At the harmonic transition-state theory on rev-vdW-DF2 level, the reaction Ni(tmeda)Cl2* → NiCl2* + tmeda* on Si-terminated NiSi2(111) (tmeda: tetramethylethylenediamine) (remark: this method missed its lab check on barriers; the path may rise further; a lower path, on which other bonds change too, may exist; it probably has a faster way to split; only an estimate, as no saddle converged) shows a base-10 logarithm of the forward reaction rate constant in s⁻¹ at 200 °C of 4.2, a base-10 logarithm of the forward reaction rate constant in s⁻¹ at 300 °C of 5.5, a base-10 logarithm of the forward reaction rate constant in s⁻¹ at 400 °C of 6.5, a common logarithm of the rate constant of the back reaction in s⁻¹ per site, at 300 °C and unit coverages of -3.6 and a reactive sticking coefficient at 300 °C (log10) of 0.0.
At the harmonic transition-state theory on rev-vdW-DF2 level, the fragmentation of adsorbed Al(CH3)2 into Al(CH3) and CH3 adspecies on Al-terminated Al3Ti(110) (remark: this method missed its lab check on barriers; no saddle, as the path falls straight to the products) shows a base-10 logarithm of the forward reaction rate constant in s⁻¹ at 200 °C of 12.0, a base-10 logarithm of the forward reaction rate constant in s⁻¹ at 300 °C of 12.0, a base-10 logarithm of the forward reaction rate constant in s⁻¹ at 400 °C of 12.0 and a common logarithm of the rate constant of the back reaction in s⁻¹ per site, at 300 °C and unit coverages of 11.5.